Computed values

Within r²SCAN, tetragonal CuAl2 [I4/mcm, #140] (C16-type structure, fully relaxed shear deformation in the (110)[001] system) (remark: past the first instability in r2SCAN) is found to have an effective elastic constant of the slowest sound wave at shear strain γ = 24.5% of 6.6 GPa.

Within LAK on r²SCAN geometries, a Ga atom (bonded to 6 O; 3.72 Å from the defect) at an O vacancy with one H 3.3 Å away (charge -1; as H on metal; the missing O was bonded to 1 In and 2 Ga; the metals nearest to the vacant site are In at 1.5 Å, Ga at 1.7 Å, Ga at 2.7 Å, Ga at 3.5 Å and In at 3.7 Å) in a-In-Ga-O (cation ratio In:Ga = 1:1) (remark: such values missed their lab check; a learned potential made the glass; metals trap two of the electrons, and in HSE06 such forms are almost never as stable as charge +1) is found to have a ⁷¹Ga quadrupole coupling constant (C_Q) of -17.5 MHz.